r2SCAN+rVV10 predicts that the reaction O-[C2H6ClSi]* + Hf(NMe2)4 → O-Hf(NMe2)3* + [C2H6ClSi]NMe2 (Hf(NMe2)4 = tetrakis(dimethylamido)hafnium) at a full inhibitor layer of dichlorodimethylsilane (bound by SiMe2Cl2 + H* → SiC2H6Cl* + HCl; 3.3 per nm²), less one molecule per cell, on amorphous HfO₂ surface with an OH density of 6.7 nm⁻² (in-plane cell area 1.19 nm²) (remark: an unconfirmed saddle; one patch of a glass that a learned potential made) has a Si–N distance of the forming or breaking bond in the activated complex of 1.78 Å, a Hf–O distance of the forming or breaking bond in the activated complex of 2.10 Å, a Si–O distance of the forming or breaking bond in the activated complex of 2.45 Å and a Hf–N distance of the forming or breaking bond in the activated complex of 2.60 Å.
r2SCAN+rVV10 gives (cyclopentadienyl)tris(dimethylamido)hafnium adsorbed on a full inhibitor layer of 1-octanethiol (bound by OctSH → C8H17S* + ½ H2; 6.1 per nm²), less one molecule per cell, on bare W(110) (1.48 nm² cell) (remark: not checked against measurements) an adsorption energy of the intact molecule, negative when bound of -0.60 eV.
transition-state theory on r2SCAN+rVV10 gives tetrakis(dimethylamido)hafnium adsorbed on GaN(0001), with OH on three in four of the top Ga atoms and H2O on the rest (1.05 nm² cell, gas at 10 Pa) (remark: not checked against measurements; a lower, reacted state exists; the polar slab has an unscreened field; the slab has a lower form) a common logarithm of the fraction of sites occupied by the intact molecule at equilibrium at 250 °C, disregarding reactions of -8.9.
transition-state theory on optB88-vdW//r2SCAN+rVV10 predicts that the reaction Ru(tmm)(CO)3 → Ru(tmm)(CO)2* + CO* (Ru(tmm)(CO)3 = tricarbonyl(trimethylenemethane)ruthenium) at a full inhibitor layer of FC6H4NH2 (bound by FC6H4NH2 → C6H5NF* + ½ H2; 2.5 per nm²), less one molecule per cell, on clean (0001) surface of ruthenium (at a gas pressure of 10 Pa, in a 1.57 nm² simulation cell) (remark: not checked against measurements; from a constrained structure, not a true saddle; the top may be a constrained point on the way into the layer; with estimated vibrations) has an Arrhenius E_a of the reaction from the adsorbed state at 250 °C of 0.11 eV, a log k (base 10, k in s⁻¹) for the surface reaction from the adsorbed state at 250 °C of 12.4, a log10 k_r (reverse reaction, k_r in s⁻¹) at 250 °C of -11.5 and a base-10 logarithm of the reactive sticking coefficient, 250 °C of -3.1.
rev-vdW-DF2//r2SCAN+rVV10 predicts that the reaction MoOCl3* + H2 → MoHCl3(OH)* on TiN(111) whose next N layer is entirely O, with one O in three carrying H, and with the surface product of O-H* + MoOCl₄ → O-MoOCl₃* + HCl (in-plane cell area 0.93 nm²) (remark: not checked against measurements; other bonds change too; the precursor's own reaction is doubtful) has an activation barrier from the adsorbed state of 1.54 eV, a transition-state energy referenced to the reactants at infinite separation of 1.45 eV and an adsorbed-product state energy with respect to the isolated reactants (with annealing of the surface) of 0.29 eV.
ωB97M-V//r2SCAN+rVV10 gives the reaction O-H* + HfCl4 → O-HfCl3* + HCl at a full inhibitor layer of octylphosphonic acid (bound by OctPO3H2 + OH* → PC8H18O3* + H2O; 4.1 per nm²), less one molecule per cell, on amorphous SiO₂ surface with an OH density of 4.1 nm⁻² (in-plane cell area 1.45 nm²) (remark: not checked against measurements; one patch of a glass that a learned potential made; the reference layer relaxed to a lower form; the slab has a lower form) a reaction energy from the separated reactants to the adsorbed products of -1.42 eV and a ΔE_r for non-interacting reactants going to non-interacting products of -1.33 eV.
optB88-vdW//r2SCAN+rVV10 gives the reaction HfCl4 → HfCl3* + Cl* at a full inhibitor layer of (dimethylamino)trimethylsilane (bound by SiMe3(NMe2) → SiC5H14N* + ½ H2; 2.0 per nm²), less one molecule per cell, on bare W₂N(001) (tetragonal, β-Mo₂N-type) (in-plane cell area 1.46 nm²) (remark: not checked against measurements; its electronic state is in doubt; the slab has a lower form) a transition-state energy referenced to the reactants at infinite separation of -2.80 eV, an activation barrier from the adsorbed state of 0.34 eV, a transition-state energy difference between the inhibited and uninhibited surfaces (inhibited − uninhibited, each at its best site) of 0.35 eV and a reaction energy from the separated reactants to the adsorbed products of -2.88 eV.
transition-state theory on rev-vdW-DF2//r2SCAN+rVV10 predicts that the reaction N-H* + MoCl5 → N-MoCl4* + HCl at a full inhibitor layer of phenol (bound by phenol → C6H5O* + H*; 1.7 per nm²), less one molecule per cell, on a-Si₃N₄ slab terminated by NH₂ (4.3 nm⁻²) and NH (4.3 nm⁻²) (at a gas pressure of 10 Pa, in a 1.16 nm² simulation cell) (remark: not checked against measurements; its edge-sharing tetrahedra may be unusually reactive; its electronic state is in doubt; one patch of a glass that a learned potential made; the slab has a lower form; with estimated vibrations) has an Arrhenius E_a of the reaction from the adsorbed state at 400 °C of 0.66 eV and a log k (base 10, k in s⁻¹) for the surface reaction from the adsorbed state at 400 °C of 8.3.
r2SCAN+rVV10 gives H2O adsorbed on a full inhibitor layer of butylphosphonic acid (bound by BuPO3H2 → PC4H10O3* + ½ H2; 5.2 per nm²) on bare cubic TaN(100), distorted (in-plane cell area 1.54 nm²) (remark: the ideal slab's distortion is peculiar to this cell; the reference surface relaxed to a lower form) a d(H_ads–C_surf), shortest of 2.63 Å and a Q_Bader(adsorbate) of 0.00 e.
transition-state theory on optB88-vdW//r2SCAN+rVV10 (no better than guessing on published processes) gives the initial uptake of bis(ethylcyclopentadienyl)ruthenium with no inhibitor on bare NiAl(110) versus methylated amorphous SiO2 (a model of SiOCH), with 2.8 Si-CH3 and 1.4 OH per nm² (precursor at 10 Pa) (remark: r2SCAN+rVV10 missed its lab check on sticking probabilities; first steps on ideal surfaces, not a film's selectivity; one patch of a glass that a learned potential made; the limits are for a further step that takes 1 s or no time; the slab may have a lower form; this approach missed its lab check on selectivity; uptake on NiAl(110) may be too high; uptake on SiOCH may be too high) a lower end of the estimated range of log10 of the NiAl(110) versus SiOCH uptake-rate ratio at 150 °C of 11.5 and an upper limit of log10 of the uptake rate on NiAl(110) over that on SiOCH at 150 °C of 15.2.
r2SCAN+rVV10 gives the reaction Cu(dmap)2 → C10H23CuN2O2* + H* (by C-H scission; Cu(dmap)2 = bis(1-dimethylamino-2-propoxo)copper) on clean (111) surface of copper (in-plane cell area 1.48 nm²) a net Bader charge of the reacting Cu atom at the TS of 0.06 e, a net Bader charge of the reacting C atom at the TS of 0.79 e and a net Bader charge of the reacting H atom at the TS of -0.23 e.
rev-vdW-DF2//r2SCAN+rVV10 predicts that the reaction WF5* + H2 → WHF4* + HF on Cu₂O(100) bearing 5.6 bridging OH per nm², as a model of copper's native oxide, with the product of WF₆ reacting at O-H* to give O-WF₅* and HF (in-plane cell area 1.43 nm²) (remark: not checked against measurements; the path was followed in a higher electronic state) has an activation barrier from the adsorbed state of 1.59 eV, a transition-state energy referenced to the reactants at infinite separation of 1.51 eV, a reaction energy from the separated reactants to the adsorbed products of 1.21 eV and a desorption energy E_des of the gas-phase product of 0.42 eV.
transition-state theory on optB88-vdW//r2SCAN+rVV10 gives the reaction [C5H14NSi]* + Ru(tmm)(CO)3 → [C5H14NSi]Ru(tmm)(CO)2* + CO (Ru(tmm)(CO)3 = tricarbonyl(trimethylenemethane)ruthenium) at a full inhibitor layer of (dimethylamino)trimethylsilane (bound by SiMe3(NMe2) → SiC5H14N* + H*; 2.7 per nm²) on CoSi₂(111) (bare, Si-Co-Si termination) (at a gas pressure of 10 Pa, in a 1.10 nm² simulation cell) (remark: not checked against measurements; from a constrained structure, not a true saddle; with estimated vibrations) a log k (base 10, k in s⁻¹) for the surface reaction from the adsorbed state at 250 °C of -22.2.
optB88-vdW//r2SCAN+rVV10 predicts that the reaction Zr(NMe2)4 → C8H23N4Zr* + H* (by C-H scission; Zr(NMe2)4 = tetrakis(dimethylamido)zirconium) on model ruthenium native oxide, disordered RuO₂ on Ru(0001), OH density 3.8 per nm² (in-plane cell area 1.57 nm²) (remark: r2SCAN+rVV10 missed its lab check on barriers; includes a change of the surface's moments; includes a rearrangement of the surface; its electronic state is in doubt; one patch of a glass that a learned potential made) has an activation barrier from the adsorbed state of 1.54 eV.
HSE06-D3(BJ)//r2SCAN+rVV10 predicts that H2 adsorbed on amorphous Ta2O5 with 4.7 OH per nm², carrying the product of O-H* + MoOF4 → O-MoOF3* + HF (1.27 nm² cell) (remark: not checked against measurements; one patch of a glass that a learned potential made; the precursor's own reaction is doubtful; the slab has a lower form) has an adsorption energy of the intact molecule, negative when bound of -0.08 eV.
HSE06-D3(BJ)//r2SCAN+rVV10 predicts that the reaction Mo(NMe2)3* + H2 → MoH(NMe2)2* + HNMe2 on Si(100)-(2×1), with one H on each dimer atom, carrying the product of Si-H* + Mo(NMe2)4 → Si-Mo(NMe2)3* + HNMe2 (1.18 nm² cell) (remark: not checked against measurements; the precursor's own reaction is doubtful) has a reaction energy from the separated reactants to the adsorbed products of 0.02 eV, a ΔE_r for non-interacting reactants going to non-interacting products of 0.83 eV and a desorption energy E_des of the gas-phase product of 0.81 eV.
r2SCAN+rVV10 gives the reaction MoO2Cl2 → MoO2Cl* + Cl* at a full inhibitor layer of butylphosphonic acid (bound by BuPO3H2 → PC4H10O3* + H*; 2.8 per nm²) on wurtzite CoO(0001) with 5.7 bridging OH per nm² (a model of cobalt's native oxide) (1.40 nm² cell) a Mo–O distance of the forming or breaking bond in the activated complex of 2.52 Å, a Cl–Co distance of the forming or breaking bond in the activated complex of 4.16 Å and a Mo–Cl distance of the forming or breaking bond in the activated complex of 2.47 Å.